DFT results

With hybrid DFT (HSE06), we obtain for Mg on Hf's site next to interstitial H in monoclinic HfO2 [P21/c] (net spin 0 μB at charge +1 and 1 μB at charge 0) (remark: one charge is never the lowest (negative U); one vibration describes it poorly; the host also self-traps holes; such barriers missed their lab check, and real ones can be far lower) a classical hole-capture energy barrier from the crossing of the configuration-coordinate curves, initial charge 0 of 0.35 eV.
Calculations on Te on O's site in α-Al2O3 [R-3c] (net spin 0 μB at charge 0 and 1 μB at charge -1) with DFT (r2SCAN) (remark: one charge is never the lowest (negative U); one vibration describes it poorly; one charge would lose its carrier to a band; from an extrapolated curve; such barriers missed their lab check, and real ones can be far lower) yield a classical barrier to electron trapping by the defect in charge state 0, from configuration-coordinate curves of 0.81 eV, an electron capture barrier from Marcus theory (initial charge state 0) of 0.71 eV and a Marcus hole-capture barrier, q = -1 of 1.63 eV.
With HISS, we obtain for Ta incorporated on the Ti sublattice (TaTi) in rutile TiO2 (μ_tot(q = +1) = 0 μB, μ_tot(q = 0) = 1 μB) (remark: the carrier changes its orbital on the way; depends on the cell's size; from an extrapolated curve; such barriers missed their lab check, and real ones can be far lower) a classical barrier to electron trapping by the defect in charge state +1, from configuration-coordinate curves of 0.02 eV.
With HISS, we obtain for the Ti–Be complex (TiSi–BeSi) in 4H-SiC (hk configuration on Si sites, total magnetic moment 2 μ_B for q = 0 and 1 μ_B for q = -1) (remark: the spin is unsure; from an extrapolated curve; such barriers missed their lab check, and real ones can be far lower) a classical barrier to electron trapping by the defect in charge state 0, from configuration-coordinate curves of 1.95 eV and a classical hole-capture energy barrier from the crossing of the configuration-coordinate curves, initial charge -1 of 0.02 eV.